1. metallic silver, r2SCAN-relaxed structure: PBEsol + Boltzmann transport with a constant mean free path (remark: not checked against measurements) orbital contribution to the transverse MR ratio (3-axis avg., B·λ = 100 T·nm) 0.040 %, orbital contribution to the transverse MR ratio (3-axis avg., B·λ = 1000 T·nm) 2.3 %, orbital contribution to the longitudinal magnetoresistance at Bλ = 100 T nm, averaged over x, y and z 0.082 %, orbital contribution to the longitudinal magnetoresistance at Bλ = 1000 T nm, averaged over x, y and z 4.7 %